Simulation summary

Q: What does DFT-PBE give for a 2D form of rhenium molybdenum oxide (ReMoO6) (at the lattice parameters of WMoO6) (remark: doubtful)?
A: The work function is 6.1 eV.

Q: What does revTPSS give for a 2D form of carbon (remark: doubtful)?
A: The work function is 4.1 eV.

Task: estimate the DFT-PBE result for a 2D form of vanadium(III) oxide bromide.
Answer: work function 5.0 eV

Q: What does DFT-PBE give for a 2D form of tantalum molybdenum sulfide (TaMoS4) (+4.5% equibiaxial in-plane strain)?
A: The work function is 6.1 eV.

Task: estimate the DFT-PBEsol result for a 2D form of S1 Ta1 Te3 W1 (remark: doubtful).
Answer: work function 4.8 eV

Q: What does DFT-HSE06 give for a sheet of HfTiSe2Te2 (remark: doubtful: this k-mesh is coarse for a metal)?
A: The work function is 4.8 eV.

Q: What does DFT (LDA) give for a 2D form of Pt1 Se3 Te1 Zr1 (+2% equibiaxial in-plane strain)?
A: The work function is 4.8 eV.

Task: estimate the DFT-PBEsol result for a 2D form of vanadium iron iodide (VFeI6).
Answer: work function 5.4 eV

Task: estimate the DFT-PBEsol result for a sheet of VSnSe4 (-1% uniaxial strain along a shortest lattice vector).
Answer: work function 5.4 eV

Task: estimate the DFT-PBEsol result for a sheet of Hf2Te3S3 (+2% biaxial strain in its plane).
Answer: work function 4.7 eV

Q: What does DFT-HSE06 give for a 2D form of Se1 Te1 Zr1 (at the lattice parameters of MoSeTe) (remark: doubtful: this k-mesh is coarse for a metal)?
A: The work function is 4.6 eV.

Q: What does DFT-PBE give for a 2D form of hafnium vanadium sulfide (HfVS4) (+1.6% in-plane uniaxial strain perpendicular to the shortest lattice vector, other dimensions fixed)?
A: The work function is 6.0 eV.

Task: estimate the DFT-PBEsol result for a sheet of ZrSnSSe3 (+3.6% uniaxial strain along a shortest lattice vector, other dimensions held) (remark: doubtful).
Answer: work function 6.2 eV

Task: estimate the revPBE result for a 2D form of niobium(IV) selenide (in-plane uniaxial ε = +1.2%, ⊥ shortest lattice translation).
Answer: work function 5.5 eV

Q: What does DFT-r2SCAN give for a 2D form of cobalt(IV) oxide (in-plane uniaxial ε = +0.8%, ⊥ shortest lattice translation) (remark: doubtful: the run may have ended in a false, metastable or unconverged electronic or spin state)?
A: The work function is 8.1 eV.

Q: What does DFT-r2SCAN give for a sheet of TaSe2 (+3% uniaxial strain along a shortest lattice vector)?
A: The work function is 5.5 eV.